N/H anion-site codoped P21/c monoclinic ZrO2 at 1.56% and 1.56% of anion sites respectively, σ = 0, Zr32O62NH supercell by HSE06 on r2SCAN+rVV10 geometries (remark: not checked against measurements) => E_HOMO − E_HOMO(polar Pca2_1 phase), anion-aligned -0.11 eV, ΔEC relative to the polar Pca21 phase (aligned at the anions) -0.16 eV
the reaction CHOH* → COH* + H* on Al-terminated Ni2Al3(10-11) by r2SCAN+rVV10//rev-vdW-DF2 (remark: the same calculation in rev-vdW-DF2 missed its lab check) => forward barrier Ea,fwd, referenced to the adsorbed reactant 1.58 eV
Nd-doped layered hexagonal GaN (25% of cation sites, layers held flat), fully relaxed, single Ga36Nd12N48 SQS by PBEsol (remark: not checked against measurements) => ΔE relative to wurtzite 333.9 meV per formula unit
the gas-phase dissociation NbHEt4⁺ (rearranged) → NbEt4⁺ (rearranged) + H by ωB97M-V//ωB97X-D3(BJ) (remark: not checked against measurements) => dissociation energy (T = 0 K) 2.37 eV
cubic Y2O3 (space group Ia-3, no. 206), substitutional Sn impurity at the Y site (Sn_Y), S = 1/2 center of charge 0 and roughly S6 symmetry, on the Y site coordinated by 6 O at 2.28 Å on average by PBEsol on HSE06 geometries (remark: this charge is never the stable one) => N↑ − N↓ summed over all O atoms 0.60 electrons, N↑ − N↓ summed over all Sn atoms 0.30 electrons, N↑ − N↓ summed over all Y atoms 0.11 electrons
t-phase ZrO2 (space group P42/nmc) with 6.25 cation% Ca and 6.25 cation% Mo, fully relaxed, single Zr28Ca2Mo2O64 SQS by r2SCAN (remark: the same calculation in r2SCAN+rVV10 missed its lab check; the tetragonal cell is distorted, and is tetragonal only on average) => tr(ε^S)/3 (static, relative) 38.4, smallest eigenvalue of the static εr tensor at zero strain change 23.6, intermediate principal static κ at fixed strain 43.8, maximum principal static dielectric constant, strain-clamped 47.8
non-crystalline In-Zn oxide of metal composition In:Zn = 1:5, In atom (bonded to 6 O; 2.63 Å from the defect) at interstitial H (charge -1; as a hydroxyl; nearest metals Zn at 2.4 Å, Zn at 2.4 Å, In at 2.6 Å, Zn at 2.7 Å and In at 2.9 Å) by LAK on r2SCAN geometries (remark: such values missed their lab check, which had only other elements; a learned potential made the glass; it may ionize in a larger cell; metals trap two of the electrons, and in HSE06 such forms are almost never as stable as charge +1) => ¹¹⁵In NMR quadrupolar coupling parameter C_Q 198 MHz
Si–N bond cleavage in Si(NHSiH3)(NH2)2-NH2 (a silicon nitride cluster model) by HF2⁻ with NH4⁺ in aqueous solution, microsolvated by 3 additional H2O, c(preassociated etchant) = 1 mol/L, associative path by ωB97M-V/C-PCM//B3LYP-D4 (remark: this method missed its lab check; the change with temperature is unreliable; ωB97M-V's Si-N barriers are far below those from measured etch rates) => log10 of the per-bond transition state theory rate in s⁻¹ at 80 °C with 1 M preformed etchant complex 5.4
amorphous In-Ga-Zn-O (In:Ga:Zn = 2:3:1), O atom (bonded to 2 Ga and 1 Zn at 1.83 to 1.91 Å), no defects, quench #6 by r2SCAN with semicore states (remark: such values missed their lab check; a learned potential made the glass) => ¹⁷O NMR quadrupolar coupling parameter C_Q 5.86 MHz
Si, Sn-S pair (Sn_Si–S_Si), charge +1, spin 1/2, about C3v symmetry, nucleus: Si with 4 Si at 2.36 Å, 5.85 Å from the atom with the most spin, mean of 3 alike by HSE06 (remark: probably depends on the cell's size; the isotropic part lacks core polarization) => ²⁹Si HFC Axx (principal value of smallest magnitude) -12.9 MHz, ²⁹Si principal hyperfine coupling constant (intermediate in magnitude) -12.9 MHz, ²⁹Si principal hyperfine coupling constant of largest magnitude -14.0 MHz
hydroxylated monoclinic HfO2(-111), with 2.3 terminal OH, 2.3 bridging OH and 2.3 H2O per nm², Cl atom (bonded to Hf; one of 2 alike) of intact adsorbed HfCl4, coverage 0.76 per nm² by PBEsol ΔSCF on r2SCAN+rVV10 geometries (remark: not checked against measurements; a bond of the surface opens) => Cl 2p3/2 core-level shift (CLS) from the line of Cl bound to Hf in gas-phase HfCl4 -2.91 eV
the gas-phase reaction MoH2Cp2 + Si(NH2)4 → MoH(NHSi(NH2)3)Cp2 + H2, second reactant: a molecular model of an amino group; surface modeled: silicon nitride by ωB97X-D3(BJ) => length of the newly formed Mo–N bond in the first product 2.09 angstrom, Mo–N Mayer bond order in the first product (new bond) 0.80, first product's Hirshfeld charge on molybdenum 0.49 e, r(H-H) for the newly formed bond in product 2 0.76 angstrom, bond order (Mayer) of the H-H bond created in the second product 1.00
CrF3(01-12) at its fivefold site, reaction Cr(acac)* + F* + Sn(acac)2(g) → Cr(acac)2* + SnF(acac)(g) at a top Cr atom (originally bonded to 5 F), 1.27 nm² cell by r2SCAN+rVV10 (remark: not checked against measurements; a state may be metastable; crowded by its periodic images) => reaction energy of ligand uptake -0.74 eV
Ta_Ti substitutional defect at the coherent heterointerface of C54 TiSi2(001) and α-quartz SiO2(0001) (O-terminated), solute coverage of one atom per 0.59 nm², surface unit cells matched 1:1, relative rotation 0.1°, -2.9% and -3.4% strain on SiO2, a < b < c setting by RPBE (remark: not checked against measurements; an idealized interface, with no sites tried inside the SiO2) => E_seg,min (from a substitutional site in bulk TiSi2, negative if bound) 0.13 eV
corundum (Al2O3), H-Hf pair (H_i–Hf_Al), net charge -2 e by r2SCAN (remark: such values missed their lab check) => initial-state chemical shift of the oxygen 1s binding energy for one atom 1.2 Å from the centre of the defect, referenced to the perfect lattice -1.99 eV, initial-state chemical shift of the oxygen 1s binding energy for one atom 2.3 Å from the centre of the defect, referenced to the perfect lattice -1.05 eV, ΔEB(O 1s) relative to the perfect crystal (initial state, mean of 2 atoms 2.6 Å from the defect centre) -1.31 eV, initial-state chemical shift of the oxygen 1s binding energy for one atom 2.8 Å from the centre of the defect, referenced to the perfect lattice -1.73 eV, initial-state O 1s core-level binding-energy shift relative to the perfect crystal (single atom 3.0 Å from the defect center, lower value of the 2 inequivalent sites at that distance) -1.50 eV, O 1s BE(defective) − BE(pristine), initial state only, single atom, higher-valued of 2 kinds of site at 3.0 Å from the defect centre -0.98 eV
W (space group Pm-3n, no. 223), Fe diffusing interstitially by PBEsol on r2SCAN geometries (remark: the same calculation in r2SCAN missed its lab check) => E_saddle,max − E_sub 4.94 eV
amorphous In-Ga-Zn-O (In:Ga:Zn = 5:1:6), O atom (bonded to 1 In and 2 Zn; to 1 In and 3 Zn without the defect; 2.52 Å from the defect) at an O vacancy (charge +2; the missing O was bonded to 2 In and 1 Ga; nearest metals Ga at 1.8 Å, In at 2.4 Å, In at 2.6 Å, Zn at 3.2 Å and In at 3.5 Å) by HSE06 on r2SCAN geometries (remark: such values missed their lab check; a learned potential made the glass; the sign means little, as η is near 1) => ¹⁷O NMR quadrupolar coupling parameter C_Q 5.14 MHz
CH3CH(CH3)OH* → CH3CH(CH2)OH* + H* on Ru(0001) with 3.1 Me-amd per nm², 1.59 nm² cell, Me-amd: N,N'-dimethylacetamidinate by RPBE//rev-vdW-DF2 (remark: the barrier may be too high, as the path starts above the reactants' lowest state; it binds differently on the clean surface; the clean surface's cell may differ in width) => ΔEa,app (covered − clean), with gas-phase reference states 1.98 eV
F occupying the oxygen site in amorphous 4:1:1 In-Ga-Zn oxide, 4-fold O site, pre-defect In–O distances 2.05/2.18/2.26/2.46 Å by r2SCAN (remark: a learned potential made the glass; not checked against measurements; one site in one model) => reaction energy Er for occupying the vacant O site from ½F2 (charge state going from +2 to +1, electron chemical potential at the CBM, negative if downhill) -3.37 eV
wurtzite Zn0.67Mg0.33O with Sc on 8.33% of the cation sites and compensating vacancies on 4.17% of the cation sites, stress-free, one quasi-random Zn26Mg16Sc4O48 cell by r2SCAN+rVV10 (remark: this method missed its lab check) => ε∞,⊥ 3.57, ε∞ parallel to c 3.66
V2N (space group P-31m), Re migration by the vacancy mechanism, on V's site, paired with a vacancy of V by optB86b-vdW on r2SCAN geometries (remark: not checked against measurements) => vacancy–solute binding energy, positive for attraction 0.42 eV
Cu (space group Fm-3m, no. 225), pair of substitutional Ag and P atoms on the Cu sublattice, supercell of 108 sites, pair distance 3.61 Å, ideal sites 3.57 Å apart, 4 shared host neighbours by r2SCAN => shortest P-Cu interatomic distance 2.52 angstrom, offset Δr(P) from the lattice site 0.01 angstrom
amorphous In-Ga-Zn oxide (In:Ga:Zn = 3:1:1), O atom (bonded to 1 In, 1 Ga and 2 Zn; 2.92 Å from the defect) at interstitial H (charge -1; as H on metal; nearest metals In at 1.9 Å, In at 2.2 Å, Ga at 2.8 Å, Zn at 2.9 Å and In at 2.9 Å) by r2SCAN (remark: not checked against measurements; a learned potential made the glass; usually not the lowest form at this charge; without the cell's charged background, about 0.2 eV higher per unit of positive charge; with the core hole its sign may differ) => O 1s BE shift (initial state only) vs. mean O BE of the defect-free film 0.02 eV, O 1s binding energy shift in the initial-state approximation, relative to the same atom without the defect -0.29 eV
Au(100) + 0.7 Cl/nm² (adsorbed on the bare surface), removal of one surface atom as AuCl(g), lateral cell area of 1.34 nm² by RPBE//r2SCAN+rVV10 (remark: not checked against measurements; an upper bound) => ΔE_removal at the most favorable site found, with any ligands drawn from the surface 2.22 eV